Simulation summary

At the r²SCAN level, KNa₂RhF₆ (#14) shows an atomic volume of 14.4 A^3/atom. At the r²SCAN level, SrLa₂Ag₆ (#191) shows an atomic volume of 25.3 A^3/atom.